{"compound": "ZrTa2O7", "space_group": "Cm", "method": "r²SCAN+rVV10", "density [g/cm³]": 6.66, "energy above competing phases [meV/atom]": 63, "cohesive energy [eV/atom]": 7.53}